Simulation summary

Sn3PtS8 [P2/m] was studied in SevenNet-l3i5+D3(BJ) (machine-learned potential), where its bulk modulus equals 41 GPa. Within PET-OMat-S (machine-learned potential), Ge₆PbSi [#82] is found to have a bulk modulus of 52 GPa. Within PET-OMat-S (machine-learned potential), YZr3Cu2 [P4mm] is found to have a bulk modulus of 87 GPa. Within BEEF-vdW, As₃Cd₂PPbSn [#1] is found to have a bulk modulus of 43 GPa. Within PBEsol, AuNbZr₂ [#123] is found to have a bulk modulus of 140 GPa. GdO₃Sc [#11] was studied in r2SCAN, where its bulk modulus equals 87 GPa. Within GFN1-xTB (tight binding), Ti4SiN3 [P63/mmc] is found to have a bulk modulus of 202 GPa. Within MACE-MPA-0 (machine-learned potential), Al₂CoNi₂ [#166] is found to have a bulk modulus of 153 GPa. Within PET-MAD-S 1.6 (machine-learned potential), AuCuIn₄ [#97] is found to have a bulk modulus of 61 GPa. Ta2Ni3Al [P63/mmc] was studied in MACE-MPA-0 (machine-learned potential), where its bulk modulus equals 187 GPa. As₂In₄PSb [#121] was studied in PBEsol, where its bulk modulus equals 54 GPa. Within rev-vdW-DF2, In₄SSe₃ [#156] is found to have a bulk modulus of 26 GPa. Within PBEsol, N₆TaTi₂Zr₃ [#12] is found to have a bulk modulus of 289 GPa. CuAlTe2 [I-42d] was studied in PET-OMat-S (machine-learned potential), where its bulk modulus equals 50 GPa. Au₃LaSr [#63] was studied in PET-MAD-S 1.6 (machine-learned potential), where its bulk modulus equals 57 GPa. Within r2SCAN, C₂Cr₂MoZr [#99] is found to have a bulk modulus of 253 GPa.